Computed values

Formula & Symmetry & Case & measured & Functional & Remark & Work function φ [eV] \\
\hline
PtSe$_{2}$Te$_{2}$Ti & - & Sb$_\text{Te}$ defect (next to 3 Ti) in a sheet, 1 in 8 & - & r²SCAN & doubtful & 5.09 \\
NTiZr & Cmmm & (100)-oriented surface, 3.5 Å film & - & r2SCAN+SOC & - & 3.78 \\
orthorhombic Ca$_{2}$Sn & - & (001)-oriented surface, 14.4 Å film & - & PBE & - & 3.19 \\
B20 MnSi & - & (001)-oriented surface, 9.0 Å film & - & PBE & - & 4.27 \\
CrNaSe$_{2}$ & R$\bar{3}$m & (11$\bar{2}$0)-oriented surface, 3.7 Å film & - & r²SCAN & - & 4.26 \\
BrCY & C2/m & isolated sheet, 1 layer & - & PBE+D3(BJ) & - & 4.54 \\
FeMnNi$_{2}$ & Pmmm & (110)-oriented surface, 4.0 Å film & - & LDA & not the ground state & 4.64 \\
SeTeW & - & As$_\text{Se}$ defect in a sheet, 1 in 12 & - & r²SCAN & doubtful & 5.37 \\
GeSb$_{2}$Te$_{4}$ & - & Pb$_\text{Sb}$ defect (site 2 of 2) in a sheet, 25% Pb & - & PBEsol & doubtful & 4.91 \\
B20 FeSi & - & (001)-oriented surface, 6.7 Å film & - & PBE & doubtful & 4.58 \\
Hf2CN & C2/m & (010) surface, 6.5 Å film & - & r²SCAN & - & 3.32 \\
PtSiTi & F$\bar{4}$3m & (110)-oriented surface, 4.2 Å film & - & PBE & - & 4.11 \\
AuCdSn$_{2}$ & P$\bar{3}$m1 & (10$\bar{1}$0)-oriented surface, 3.9 Å film & - & PBE & - & 4.21 \\
AuCuSn8 & C222 & (010) surface, 6.1 Å film & - & r²SCAN & - & 3.83 \\
L10 NiPt & P4/mmm & (110) surface, 9.6 Å film & - & PBE & - & 5.28 \\
L21 Fe$_{2}$SnTi & - & (110)-oriented surface, 4.2 Å film & - & PBE & doubtful & 4.05 \\
Cr & - & (001) thin film, about 10 Å thick, with Fe for the outermost Cr & - & r²SCAN & doubtful & 4.13 \\
C$_{2}$TiW & R$\bar{3}$m & (10$\bar{1}$0)-oriented surface, 4.4 Å film & - & PBE & - & 4.51 \\
BaPtSi$_{3}$ & I4mm & (100)-oriented surface, 8.8 Å film & - & r²SCAN & - & 3.73 \\
Sc3Al & - & (111) film, about 10 Å thick, with Zr for the outermost Sc & - & PBE & - & 4.15 \\
N$_{2}$NbV & P3m1 & (11$\bar{2}$0)-oriented surface, 9.3 Å film & - & PBE & - & 3.83 \\
CoSiV & F$\bar{4}$3m & (110)-oriented surface, 3.8 Å film & - & LDA & - & 4.64 \\
Ti & - & (11$\bar{2}$0) thin film, about 7 Å thick, with Ni for the outermost Ti & - & optB86b-vdW & - & 4.66 \\
PdNi5 & C2/m & (100) surface, 12.4 Å film & - & PBE & - & 5.01 \\
ordered PtGe$_{0.5}$Si$_{0.5}$ & Pmma & (100)-oriented surface, 4.9 Å film & - & r2SCAN+rVV10 & - & 5.01 \\
ZrN & P63/mmc & (10-10) surface, 8.2 Å film & ZrN (Fm-3m): work function = 3.9 eV & LDA & - & 3.62 \\
CoGe$_{2}$RhV$_{2}$ & Pmn2$_{1}$ & (100)-oriented surface, 7.4 Å film & - & r²SCAN & - & 4.68 \\
γ′-AlCu$_{3}$ & - & (100)-oriented surface, 8.3 Å film & - & PBEsol & - & 4.88 \\
AlAs & - & (001) thin film, about 8 Å thick, with Sb for the outermost Al & - & r²SCAN & - & 4.63 \\
trigonal Te & P3$_{2}$21 & (0001)-oriented surface, 15.9 Å film & Te (P3121): work function = 4.8 eV (approximate value) & HSE06 & - & 4.86 \\
C16 Zr2Ni & I4/mcm & (101) surface, 10.0 Å film & - & rVV10 & - & 3.80 \\
CoFe & R-3m & (10-10) surface, 5.7 Å film & - & PBE & - & 3.60 \\